DFT results

compound; space group; theory; remark; highest-frequency Γ mode without LO–TO splitting [cm⁻¹]
hexagonal PbCdSe2; P63mc; PET-OMat-S (machine-learned potential); without LO-TO splitting; 202
trigonal ZrGe2O6; P-31m; PBEsol; without LO-TO splitting; 744
Fe2PtNi; I-4m2; PBEsol; without LO-TO splitting; 245
monoclinic Mn2SbVO6; P21/c; MACE-MPA-0 (machine-learned potential); "not the ground state; without LO-TO splitting"; 666